1. gaseous P(OiPr)2, name: diisopropoxophosphorus: ωB97M-V//ωB97X-D3(BJ) (remark: not checked against measurements) adiabatic ionization potential 5.93 eV
2. gaseous NbCl4(OtBu), name: (tert-butoxo)tetrachloroniobium: B2GP-PLYP-D3(BJ)//ωB97X-D3(BJ) (remark: not checked against measurements; the ion is at best metastable) adiabatic ionization potential 9.36 eV
3. gaseous La(tBu)2, name: bis(tert-butyl)lanthanum: ωB97M-V//ωB97X-D3(BJ) (remark: not checked against measurements) adiabatic ionization potential 4.42 eV
4. gaseous Fe(acac)3, name: tris(acetylacetonato)iron: B2GP-PLYP-D3(BJ)//ωB97X-D3(BJ) (remark: not checked against measurements; a ground state's spin is unsure) adiabatic ionization potential 7.45 eV
5. gaseous Sc(OH)(OEt), name: ethoxo(hydroxo)scandium: ωB97M-V//ωB97X-D3(BJ) (remark: not checked against measurements) adiabatic ionization potential 5.75 eV
6. gaseous GaCl2(hmds), name: (bis(trimethylsilyl)amido)dichlorogallium: PBE0-D3(BJ)//ωB97X-D3(BJ) (remark: not checked against measurements) adiabatic ionization potential 8.22 eV, adiabatic electron affinity 1.42 eV, VDE (anion) 2.87 eV
7. gaseous CoCp(CO)(CNMe), name: carbonyl(cyclopentadienyl)(methyl isocyanide)cobalt: ωB97M-V//ωB97X-D3(BJ) (remark: not checked against measurements; the double hybrid and the other functionals disagree) adiabatic ionization potential 5.90 eV
8. gaseous MoCl5(hmds), name: (bis(trimethylsilyl)amido)pentachloromolybdenum: r2SCAN-D4//ωB97X-D3(BJ) (remark: not checked against measurements; the ion is at best metastable) AIE (cation rearranges) 8.03 eV
9. gaseous PtMe(PMe3), name: methyl(trimethylphosphine)platinum: ωB97M-V//ωB97X-D3(BJ) (remark: not checked against measurements) adiabatic ionization potential 6.09 eV
10. gaseous NiMe2(cod), name: (1,5-cyclooctadiene)dimethylnickel: r2SCAN-D4//ωB97X-D3(BJ) (remark: not checked against measurements) AIE (cation rearranges) 5.66 eV, VDE (anion) 1.79 eV
11. gaseous PCl2(NiPr2), name: dichloro(diisopropylamino)phosphine: r2SCAN-D4//ωB97X-D3(BJ) (remark: not checked against measurements; the ion is at best metastable) adiabatic ionization potential 8.06 eV